{"compound": "cubic CrRh3Se4", "space_group": "P-43m, No. 215", "method": "DFT-r2SCAN", "plasma frequency [eV]": 1.82, "rms Fermi velocity [×10⁵ m/s]": 2.61, "resistivity times mean free path [×10⁻¹⁶ Ω m²]": 41.2}
{"compound": "monoclinic Mn2RhS4", "space_group": "C2/m, No. 12", "method": "DFT-r2SCAN", "plasma frequency [eV]": 1.18, "rms Fermi velocity [×10⁵ m/s]": 2.31, "resistivity times mean free path [×10⁻¹⁶ Ω m²]": 86.1, "lowest plasma frequency [eV]": 0.99, "highest plasma frequency [eV]": 1.31, "resistivity times mean free path along best axis [×10⁻¹⁶ Ω m²]": 70.6}
{"compound": "tetragonal V5GaAl2", "space_group": "I4/mmm, No. 139", "method": "DFT-r2SCAN", "plasma frequency [eV]": 3.22, "rms Fermi velocity [×10⁵ m/s]": 2.53, "resistivity times mean free path [×10⁻¹⁶ Ω m²]": 13.2, "lowest plasma frequency [eV]": 3.14, "highest plasma frequency [eV]": 3.26, "resistivity times mean free path along best axis [×10⁻¹⁶ Ω m²]": 12.5}
{"compound": "orthorhombic GdFe6Ga6", "space_group": "Immm, No. 71", "method": "DFT-r2SCAN", "plasma frequency [eV]": 3.14, "rms Fermi velocity [×10⁵ m/s]": 3.74, "resistivity times mean free path [×10⁻¹⁶ Ω m²]": 22.1, "lowest plasma frequency [eV]": 2.55, "highest plasma frequency [eV]": 3.96, "resistivity times mean free path along best axis [×10⁻¹⁶ Ω m²]": 16.5}
{"compound": "Y2VIr4Si3", "space_group": "P-4m2", "method": "DFT-r2SCAN", "plasma frequency [eV]": 2.77, "rms Fermi velocity [×10⁵ m/s]": 3.01, "resistivity times mean free path [×10⁻¹⁶ Ω m²]": 21.1, "lowest plasma frequency [eV]": 2.12, "highest plasma frequency [eV]": 3.04, "resistivity times mean free path along best axis [×10⁻¹⁶ Ω m²]": 18.0}
{"compound": "monoclinic CoRh2Pt6", "space_group": "C2/m, No. 12", "method": "DFT-r2SCAN", "plasma frequency [eV]": 5.81, "rms Fermi velocity [×10⁵ m/s]": 4.42, "resistivity times mean free path [×10⁻¹⁶ Ω m²]": 7.24, "lowest plasma frequency [eV]": 3.90, "highest plasma frequency [eV]": 7.04, "resistivity times mean free path along best axis [×10⁻¹⁶ Ω m²]": 4.74}
{"compound": "BaSr12", "space_group": "I4/m", "method": "DFT-r2SCAN", "plasma frequency [eV]": 2.64, "rms Fermi velocity [×10⁵ m/s]": 4.64, "resistivity times mean free path [×10⁻¹⁶ Ω m²]": 34.5, "lowest plasma frequency [eV]": 2.60, "highest plasma frequency [eV]": 2.70, "resistivity times mean free path along best axis [×10⁻¹⁶ Ω m²]": 33.7}
{"compound": "tetragonal Ti5Rh4Pt", "space_group": "P4/mmm, No. 123", "method": "DFT-r2SCAN", "plasma frequency [eV]": 3.62, "rms Fermi velocity [×10⁵ m/s]": 3.06, "resistivity times mean free path [×10⁻¹⁶ Ω m²]": 13.2, "lowest plasma frequency [eV]": 3.17, "highest plasma frequency [eV]": 3.83, "resistivity times mean free path along best axis [×10⁻¹⁶ Ω m²]": 11.5}